Calculated properties

tetragonal AgZn2GaS4 (space group I-42m), hole-type charge carriers / HSE06 + spin-orbit coupling / maximum power factor per unit relaxation time (PF/τ) at 300 K: 20 ×10¹⁰ W/(m K² s) / maximum power factor per unit relaxation time (PF/τ) at 600 K: 47 ×10¹⁰ W/(m K² s) / maximum power factor per unit relaxation time (PF/τ) at 900 K: 64 ×10¹⁰ W/(m K² s)
cubic Cs2SiF6 (space group Fm-3m), electron carriers / HSE06 + spin-orbit coupling / maximum power factor per unit relaxation time (PF/τ) at 300 K: 3.0 ×10¹⁰ W/(m K² s) / maximum power factor per unit relaxation time (PF/τ) at 600 K: 8.3 ×10¹⁰ W/(m K² s) / maximum power factor per unit relaxation time (PF/τ) at 900 K: 15 ×10¹⁰ W/(m K² s)
orthorhombic BiInO3 (space group Pnma), hole-type charge carriers / HSE06 + spin-orbit coupling / maximum power factor per unit relaxation time (PF/τ) at 300 K: 11 ×10¹⁰ W/(m K² s) / maximum power factor per unit relaxation time (PF/τ) at 600 K: 25 ×10¹⁰ W/(m K² s) / maximum power factor per unit relaxation time (PF/τ) at 900 K: 31 ×10¹⁰ W/(m K² s)
Na2TiOS2 (space group P21/c), electrons / r2SCAN + spin-orbit coupling (remark: The electrons are so heavy that they may hop rather than move in bands, which the calculation assumes) / maximum power factor per unit relaxation time (PF/τ) at 300 K: 11 ×10¹⁰ W/(m K² s) / maximum power factor per unit relaxation time (PF/τ) at 600 K: 14 ×10¹⁰ W/(m K² s) / maximum power factor per unit relaxation time (PF/τ) at 900 K: 14 ×10¹⁰ W/(m K² s)
cubic Cs2PtH6 (space group Fm-3m), hole-type charge carriers / r2SCAN + spin-orbit coupling / maximum power factor per unit relaxation time (PF/τ) at 300 K: 12 ×10¹⁰ W/(m K² s) / maximum power factor per unit relaxation time (PF/τ) at 600 K: 15 ×10¹⁰ W/(m K² s) / maximum power factor per unit relaxation time (PF/τ) at 900 K: 14 ×10¹⁰ W/(m K² s)
tetragonal Ca5Sb3F (space group I4/mcm), hole-type charge carriers / r2SCAN + spin-orbit coupling (remark: The undoped crystal's own electrons and holes change the coefficient by 10 μV/K or more up to 10¹⁹ per cm³ at 900 K, and the second set's often at heavier doping and lower temperature too. Those values hang on the gap, and on giving electrons and holes the same relaxation time. r2SCAN usually makes a gap too narrow. HSE06 gives these bands a gap of 0.81 eV) / peak thermoelectric power factor per relaxation time at 300 K for a thermopower magnitude of 100 μV/K or more: 2.8 ×10¹⁰ W/(m K² s) / peak thermoelectric power factor per relaxation time at 600 K for a thermopower magnitude of 100 μV/K or more: 9.6 ×10¹⁰ W/(m K² s)
hexagonal Er2NiAs2 (space group P63/mmc), hole-type charge carriers / r2SCAN + spin-orbit coupling (remark: The undoped crystal's own electrons and holes change the coefficient by 10 μV/K or more up to 10²¹ per cm³ at 300 K, up to 10²¹ at 600 K and up to 10²¹ at 900 K, and the second set's often at heavier doping and lower temperature too. Those values, of which some even have their sign reversed, hang on the overlap, and on giving electrons and holes the same relaxation time. r2SCAN can close a real gap. In the DFT code and without spin-orbit coupling, HSE06 gives these bands no gap) / maximum power factor per unit relaxation time (PF/τ) at 300 K: 0.0014 ×10¹⁰ W/(m K² s)
monoclinic LiInP2O7 (space group P21), electron carriers / HSE06 + spin-orbit coupling / maximum power factor per unit relaxation time (PF/τ) at 300 K: 3.0 ×10¹⁰ W/(m K² s) / maximum power factor per unit relaxation time (PF/τ) at 600 K: 8.4 ×10¹⁰ W/(m K² s) / maximum power factor per unit relaxation time (PF/τ) at 900 K: 15 ×10¹⁰ W/(m K² s)